Computed values

crystal; space group; system; functional; remark; result
titanium hafnium silicide TiHfSi; P63/mmc, No. 194; -1.2% biaxial strain in the (0001) plane; GGA-PBEsol; -; "strain energy 5.025 meV/atom; direction-averaged in-plane stress σip (positive for tension) -4.079 GPa"
TaSiC2; P63mc, No. 186; +4.5% uniaxial strain along [1-100]; MACE-MPA-0 (machine-learned potential); -; "strain energy 14.16 meV/atom; uniaxial stress σ (positive in tension) 8.208 GPa"
W3Mn intermetallic; R-3m, No. 166; -; DFT-LDA; -; cell volume per atom 14.3 Å^3/atom
ZrVSb2Cl2; -; free-standing 2D crystal; revPBE; -; density of states N(E) averaged over approximately EF ± 0.2 eV 0.590 states/eV per atom
lithium tetrafluoroaluminate (LiAlF4); R-3m, No. 166; -; DFT-LDA; doubtful: it includes the strain energy of another functional's geometry; formation energy -3.30 eV atom⁻¹
GeBrI; -; free-standing 2D crystal, +1.5% biaxial strain in its plane; r²SCAN; doubtful; E_vac − E_VBM 6.78 eV
ordered Sb2S1.5Te1.5; C2/m, No. 12; +2.4% uniaxial strain along [001]; PBE+D3(BJ); -; "longest S bond length in the first coordination shell 3.122 Å; average transverse strain -0.738 %"
scandium aluminum nitride Sc5AlN6; C2/m, No. 12; -0.5% uniaxial strain along [100]; SevenNet-0+D3(BJ) (machine-learned potential); -; "strain energy 0.258 meV/atom; uniaxial stress σ (positive in tension) -1.550 GPa"
ordered Ta0.5Nb0.5P; P3m1, No. 156; -; MACE-MPA-0 (machine-learned potential); -; cell volume per atom 15.8 Å^3/atom
In3PAsSb; Imm2; -; WC; -; formation energy -0.13 eV atom⁻¹
Fe6CoPt intermetallic; P4/mmm, No. 123; -3% uniaxial strain along [110], other dimensions held; GGA-PBE; -; "density of states N(E) averaged over approximately EF ± 0.2 eV 0.623 states/eV per atom; spin polarization near the Fermi level -42.71 %; maximum local spin moment 2.714 Bohr magnetons; uniaxial stress σ (positive in tension) -8.390 GPa"
Ba3HfTiO7; I4mm; -; GGA-PBEsol; -; cell volume per atom 14.9 Å^3/atom